DFT results

We ran r²SCAN+rVV10 on Bi4Mg3Ba2 (space group Cmce) and found that its formation energy from the elements is -0.75 eV/atom.

We ran r²SCAN+rVV10 on Bi3Y8Sb3 (space group C2) and found that its formation energy from the elements is -1.08 eV/atom.

We ran DFT (r2SCAN) on Al3YbLaO7 (space group P2_1) and found that its formation energy from the elements is -3.41 eV/atom.

When Ir2RhTi3 (space group Cmmm) is calculated with DFT (r2SCAN), the formation energy from the elements is -0.89 eV/atom.

We ran r²SCAN+U+rVV10 on Fe3Cl8 (space group C2/m) and found that its formation energy from the elements is -1.04 eV/atom.

When RbReF8 (space group P4/nmm) is calculated with DFT (r2SCAN), the formation energy from the elements is -2.48 eV/atom.

We ran r²SCAN+U on Np3PbTl2O12 (space group C2/m) and found that its formation energy from the elements is -2.20 eV/atom.

We ran DFT (r2SCAN) on Ba2CaAg2CuF14 (space group C2/c) and found that its formation energy from the elements is -2.67 eV/atom.

When TcAc2CaO6 (space group P2_1/c) is calculated with DFT (r2SCAN), the formation energy from the elements is -3.07 eV/atom.

When Cu5Pt6Ni (space group P2/m) is calculated with DFT (r2SCAN), the formation energy from the elements is -0.15 eV/atom.

We ran DFT (r2SCAN) on Li7B18Cl (space group Amm2) and found that its formation energy from the elements is -0.42 eV/atom.

When ScPuO4 (space group R-3m) is calculated with r²SCAN+U, the formation energy from the elements is -3.39 eV/atom.

When C10H2F4O2S (space group P-1) is calculated with r²SCAN+rVV10, the formation energy from the elements is -0.45 eV/atom.

When Pd2YSr (space group P4/mmm) is calculated with DFT (r2SCAN), the formation energy from the elements is -0.75 eV/atom.

We ran r²SCAN+U on Cu3Ag2F8 (space group P-1) and found that its formation energy from the elements is -1.64 eV/atom.

We ran DFT (r2SCAN) on Ga2RuMg (space group P2_1/c) and found that its formation energy from the elements is -0.37 eV/atom.

We ran r²SCAN+rVV10 on Ti2SeS3 (space group Pm) and found that its formation energy from the elements is -1.46 eV/atom.

When Sn4Au3PtLa2 (space group P-4m2) is calculated with DFT (r2SCAN), the formation energy from the elements is -0.72 eV/atom.

When Al2CoFe (space group I4/mmm) is calculated with DFT (r2SCAN), the formation energy from the elements is -0.37 eV/atom.

When Th3LaS4 (space group Cmmm) is calculated with DFT (r2SCAN), the formation energy from the elements is -2.13 eV/atom.

We ran r²SCAN+rVV10 on C14H13AgClN5O4 (space group P2_1/m) and found that its formation energy from the elements is 0.02 eV/atom.

We ran DFT (r2SCAN) on In3Pd12Ge (space group P4/mmm) and found that its formation energy from the elements is -0.44 eV/atom.

We ran DFT (r2SCAN) on CdMgO2 (space group R3m) and found that its formation energy from the elements is -1.96 eV/atom.

When Ba2Sr3InAl5 (space group P-6m2) is calculated with DFT (r2SCAN), the formation energy from the elements is -0.35 eV/atom.